DFT results

crystal  system  method  remark  E_form (EF = electrode Fermi level, μ referenced to molecular H2) [eV]
H_i in an m-HfO2(010) stack between TiN(001) electrodes with 7.5 O/nm² in excess  interface 1, 2.1 Å from the electrode's surface plane, 9.4×10¹³ /cm²  LAK  one site in one model; not checked against measurements  -0.33